HSEsol run on ordered TiSn0.5Ge0.5O4 (space group P-1) (remark: doubtful: it includes the strain energy of another functional's geometry) finished: energy of mixing from Sn3GeO8 and Ti3GeO8 in the C2/m structure = 26.98 meV/atom